Simulation summary

When the reaction Ir(MeCp)(cod)* + H* → Ir(cod)* + MeCpH* on Ir(100) (MeCpH: 1-methylcyclopentadiene, cod: 1,5-cyclooctadiene) is calculated with optB88-vdW//rev-vdW-DF2 (remark: the same calculation in rev-vdW-DF2 missed its lab check; the path may rise further; only an estimate, as no saddle converged), the ΔE‡ from the separately adsorbed reactants is 0.14 eV.